Computed values

* wurtzite GaN [P63mc], B on Ga's site next to Cd on Ga's site, charge 0, spin 1/2, about C1 symmetry, nucleus: Ga with 4 N at 1.93 to 2.00 Å, 4.39 Å from the atom with the most spin: r2SCAN on HSE06 geometries (remark: the isotropic part lacks core polarization; in a test radical the isotropic part was over 25% off the all-electron value) isotropic hf interaction constant a of ⁶⁹Ga 2.36 MHz, dipolar hyperfine coupling T(⁶⁹Ga) (A∥ = A_iso + 2T) 6.80 MHz
* beta-Ga₂O₃, Be atom occupying a Ga lattice site adjacent to a Li atom occupying a Ga lattice site, charge 0, spin 1/2, on the Ga site with 4 O at a mean 1.84 Å and the Ga site with 4 O at a mean 1.84 Å, about C1 symmetry, nucleus: Ga with 6 O at 1.94 to 2.09 Å, 3.23 Å from the atom with the most spin: PBEsol on HSE06 geometries (remark: the isotropic part lacks core polarization) isotropic hf interaction constant a of ⁶⁹Ga -20.5 MHz, dipolar hyperfine coupling T(⁶⁹Ga) (A∥ = A_iso + 2T) 0.33 MHz